triclinic La2B4O8BrCl (No. 1) by PBEsol -> alloy formation enthalpy from the P-1 parent compounds LaB2O4Cl and LaB2O4Br 1.468 meV per atom